An O atom (bonded to 1 In, 1 Ga and 1 Zn; 3.40 Å from the defect) at an O vacancy (charge +2; the missing O was bonded to 1 In and 2 Ga; nearest metals In at 2.5 Å, Ga at 2.6 Å, Ga at 2.8 Å, Zn at 3.3 Å and Zn at 3.3 Å) in low-density a-InGaZnO$_{4}$ model with ρ = 4.75 g·cm⁻³ was studied in LAK on r2SCAN geometries (remark: such values missed their lab check; a learned potential made the glass), where its electric quadrupole coupling constant C_Q of the O-17 nucleus equals 5.86 MHz.